Q: What does DD-r2SCANH give for ordered InAl<sub>0.5</sub>Ga<sub>0.5</sub>O<sub>3</sub> [Cm]?
A: The theoretical band gap is 5.0 eV.

Task: estimate the TASK result for Ca3AsBr3 [Pm-3m].
Answer: theoretical band gap 2.9 eV

Q: What does r2SCAN meta-GGA give for ordered Ga<sub>0.75</sub>Al<sub>0.25</sub>P<sub>0.5</sub>Sb<sub>0.5</sub> [P3m1] (under uniaxial strain of +1% in the [11-20] direction)?
A: The theoretical band gap is 0.0 eV.

Task: estimate the PBE0 result for Mg4Te3Se [P63mc].
Answer: theoretical band gap 3.8 eV

Q: What does HSE06 hybrid DFT give for Ir<sub>4</sub>PdAuZn<sub>6</sub> [I4/mmm] (+2% axial strain along [001] at fixed cross-section)?
A: The theoretical band gap is 0.0 eV.

Task: estimate the HISS result for V<sub>2</sub>CrMo<sub>2</sub> [I4mm].
Answer: theoretical band gap 0.0 eV

Q: What does HISS give for ordered InGaGeTe<sub>0.5</sub>Se<sub>2.5</sub> [Amm2]?
A: The theoretical band gap is 0.0 eV.

Task: estimate the optB88-vdW result for Hf<sub>2</sub>RuAu [Fm-3m].
Answer: theoretical band gap 0.0 eV

Task: estimate the r2SCAN-L result for MgCd<sub>2</sub>Ir<sub>2</sub>Ag [I4mm].
Answer: theoretical band gap 0.0 eV

Q: What does HSE06+D3(BJ) give for AlGaSnI<sub>6</sub> [R3] (+1% axial strain along [1-100] at fixed cross-section)?
A: The theoretical band gap is 2.8 eV.

Task: estimate the HISS result for HfPdIn [Cmcm].
Answer: theoretical band gap 0.0 eV

Q: What does GGA-PBEsol give for AlB<sub>2</sub>N<sub>3</sub> [Imm2] (under 2 GPa)?
A: The theoretical band gap is 2.9 eV.

Task: estimate the HSE06 hybrid DFT result for C15 ZrCo<sub>2</sub> [Fd-3m] (under uniaxial strain of +0.8% in the [001] direction).
Answer: theoretical band gap 0.0 eV

Task: estimate the HSE06 hybrid DFT result for silver plumbite (Ag<sub>2</sub>PbO<sub>2</sub>) [C2/c] (+2.4% biaxial strain parallel to (010), zero out-of-plane strain).
Answer: theoretical band gap 2.5 eV

Q: What does r2SCAN+D3(BJ) give for CdInBiTe [R3m]?
A: The theoretical band gap is 0.0 eV.

Q: What does HSE12 give for ScIr<sub>2</sub>Ga [Fm-3m]?
A: The theoretical band gap is 0.0 eV.

Task: estimate the MVS result for Ga2SbTe4 [I4/m].
Answer: theoretical band gap 0.0 eV

Task: estimate the HISS result for WPtNi<sub>2</sub> [I-4m2].
Answer: theoretical band gap 0.0 eV

Task: estimate the DSH result for Zr2Pt2AlSb [I-42d].
Answer: theoretical band gap 1.3 eV

Q: What does HSE06 hybrid DFT give for Rb<sub>2</sub>VF<sub>4</sub> [I4/mmm] ((001) plane strained biaxially by +0.5%)?
A: The theoretical band gap is 3.2 eV.

Task: estimate the HSE06 hybrid DFT result for Sr<sub>2</sub>CuSn<sub>3</sub> [Cm].
Answer: theoretical band gap 0.0 eV

Task: estimate the HSE06+D3 result for YHBrI [P6<sub>3</sub>mc] (under uniaxial strain of -1% in the [0001] direction).
Answer: theoretical band gap 4.1 eV

Q: What does HSE06 hybrid DFT give for FePdP [P4/nmm]?
A: The theoretical band gap is 0.0 eV.

Task: estimate the DFT-LDA result for PtSeTe [C2/m].
Answer: theoretical band gap 0.0 eV

Q: What does HSE06 hybrid DFT give for CaZrPbO<sub>5</sub> [P-1] (under uniaxial strain of +2.4% in the [100] direction)?
A: The theoretical band gap is 2.9 eV.

Task: estimate the r2SCAN meta-GGA result for Zr3Ti3Ge2As [P-62m].
Answer: theoretical band gap 0.0 eV

Task: estimate the GGA-PBEsol result for Y2Lu2O [P4/mmm].
Answer: theoretical band gap 0.0 eV

Q: What does HSE06 hybrid DFT give for ordered K<sub>0.5</sub>Rb<sub>1.5</sub>LiBi [Pm]?
A: The theoretical band gap is 0.8 eV.

Task: estimate the r2SCAN meta-GGA result for Co<sub>4</sub>NiAu [P4/mmm].
Answer: theoretical band gap 0.0 eV

Task: estimate the r2SCAN meta-GGA result for Sr2Li2CoO2S2 [I4/mmm] (remark: doubtful: the cell isn't fully relaxed).
Answer: theoretical band gap 0.0 eV

Task: estimate the HSE06 hybrid DFT result for hafnium(IV) silicate (HfSiO<sub>4</sub>) [I4<sub>1</sub>/amd] (under uniaxial strain of -1% in the [110] direction).
Answer: theoretical band gap 7.2 eV
Measurements on unstrained HfSiO4 (amorphous) find a band gap of 6.0 eV.

Q: What does HSE06 hybrid DFT give for ZrNi<sub>4</sub>In [F-43m]?
A: The theoretical band gap is 0.0 eV.